crystal & symmetry & functional & result \\
\hline
ScTi$_{3}$Sb$_{2}$ & #107 & r2SCAN meta-GGA & electrons per atom (filled shells, Sc 3d) 2.0; band centre from the Fermi level (filled shells, Sc 3d) -1.87 eV; electrons per atom (filled shells, Ti 3d) 3.0; band centre from the Fermi level (filled shells, Ti 3d) -1.43 eV; electrons per atom (filled shells, Sb 5s) 1.5; band centre from the Fermi level (filled shells, Sb 5s) -10.30 eV \\
ordered NiGe$_{0.75}$Si$_{0.25}$ & #6 & r2SCAN meta-GGA & electrons per atom (filled shells, Ni 3d) 8.9; band centre from the Fermi level (filled shells, Ni 3d) -2.69 eV; electrons per atom (filled shells, Ge 4s) 1.5; band centre from the Fermi level (filled shells, Ge 4s) -9.26 eV; electrons per atom (filled shells, Ge 4p) 2.9; band centre from the Fermi level (filled shells, Ge 4p) -4.31 eV \\